First-principles data

Calculations on PtSeS (#11) with r²SCAN+rVV10 yield a one-dimensional rms displacement of Pt atoms at 0 K of 0.029 Å, a one-dimensional rms displacement of Se atoms at 0 K of 0.038 Å and a one-dimensional rms displacement of S atoms at 0 K of 0.046 Å.

With r²SCAN+rVV10, we obtain for hexagonal LaCl3 (P63/m) a one-dimensional rms displacement of La atoms at 0 K of 0.037 Å and a one-dimensional rms displacement of Cl atoms at 0 K of 0.056 Å.

With r²SCAN+U, we obtain for KCaUCl6 (P-31c) a one-dimensional rms displacement of K atoms at 0 K of 0.071 Å, a one-dimensional rms displacement of Ca atoms at 0 K of 0.060 Å, a one-dimensional rms displacement of U atoms at 0 K of 0.042 Å and a one-dimensional rms displacement of Cl atoms at 0 K of 0.073 Å.

Calculations on AlMo4S8 (F-43m) with r²SCAN yield a one-dimensional rms displacement of Al atoms at 0 K of 0.048 Å, a one-dimensional rms displacement of Mo atoms at 0 K of 0.033 Å and a one-dimensional rms displacement of S atoms at 0 K of 0.046 Å.

Calculations on linnaeite (Co3S4) with r²SCAN yield a one-dimensional rms displacement of Co atoms at 0 K of 0.038 Å and a one-dimensional rms displacement of S atoms at 0 K of 0.045 Å.

With r²SCAN, we obtain for NaCl-type TmN a one-dimensional rms displacement of Tm atoms at 0 K of 0.028 Å and a one-dimensional rms displacement of N atoms at 0 K of 0.054 Å.

Calculations on Cu2SrGe2 (#139) with r²SCAN yield a one-dimensional rms displacement of Sr atoms at 0 K of 0.040 Å, a one-dimensional rms displacement of Cu atoms at 0 K of 0.049 Å and a one-dimensional rms displacement of Ge atoms at 0 K of 0.042 Å.

Calculations on AuGaS2 (R-3m) with r²SCAN yield a one-dimensional rms displacement of Au atoms at 0 K of 0.042 Å, a one-dimensional rms displacement of Ga atoms at 0 K of 0.045 Å and a one-dimensional rms displacement of S atoms at 0 K of 0.047 Å.

Calculations on PdY (#63) with r²SCAN yield a one-dimensional rms displacement of Y atoms at 0 K of 0.041 Å and a one-dimensional rms displacement of Pd atoms at 0 K of 0.043 Å.

Calculations on Hg6Si2O7 (C2/m) with r²SCAN yield a one-dimensional rms displacement of Hg atoms at 0 K of 0.039 Å, a one-dimensional rms displacement of Si atoms at 0 K of 0.043 Å and a one-dimensional rms displacement of O atoms at 0 K of 0.063 Å.

With r²SCAN+rVV10, we obtain for Ca6Se5S (#12) a one-dimensional rms displacement of Ca atoms at 0 K of 0.051 Å, a one-dimensional rms displacement of Se atoms at 0 K of 0.042 Å and a one-dimensional rms displacement of S atoms at 0 K of 0.053 Å.

With r²SCAN+rVV10, we obtain for brannerite-type V2MgO6 (#12) a one-dimensional rms displacement of Mg atoms at 0 K of 0.053 Å, a one-dimensional rms displacement of V atoms at 0 K of 0.040 Å and a one-dimensional rms displacement of O atoms at 0 K of 0.061 Å.